Computed values

TaPt3 (space group Fm-3m) by MACE-MPA-0 (machine-learned potential) -> ΔHf -0.47 eV atom⁻¹
CO2 (space group P42/mnm), started as P41212 by LDA (remark: doubtful: it includes the strain energy of another functional's geometry) -> ΔHf -1.41 eV atom⁻¹
MnCo3Pd (space group Imm2) by HSE06 (remark: doubtful: it includes the strain energy of another functional's geometry) -> ΔHf 0.01 eV atom⁻¹
ScGe3S6H3 (space group R3m) by MACE-MPA-0 (machine-learned potential) -> ΔHf -0.26 eV atom⁻¹
Ag2CoSiTe4 (space group I-4) by PET-OMat-S (machine-learned potential) (remark: not the ground state) -> ΔHf -0.03 eV atom⁻¹
HfPd2NiGe2 (space group P-4m2) by r²SCAN -> ΔHf -0.33 eV atom⁻¹
CdHgZn8Se6Te4 (space group C2) by HSE06 -> ΔHf -0.69 eV atom⁻¹
La3NOS2 (space group C2/m) by MACE-MPA-0+D3(BJ) (machine-learned potential) -> ΔHf -2.54 eV atom⁻¹
AgScSe2 (space group P3m1) by PET-MAD-S 1.6 (machine-learned potential) -> ΔHf -1.26 eV atom⁻¹
Cs2NaSbClF5 (space group I4mm) by HSE06 -> ΔHf -2.47 eV atom⁻¹
C12H12Cl4CuN2 (space group P-1) by r²SCAN+D3(BJ) -> ΔHf -0.24 eV atom⁻¹
Fe6AlSi (space group P4/mmm) by LDA (remark: doubtful: it includes the strain energy of another functional's geometry) -> ΔHf -0.20 eV atom⁻¹